Computed values

- TaV2NbO10 (Amm2, no. 38): PET-OMat-S (machine-learned potential) (remark: doubtful: the cell and its end members may not have kept one structure) formation energy referenced to the Amm2 phases of Ta3NbO10 and V3NbO10 8.391 meV per atom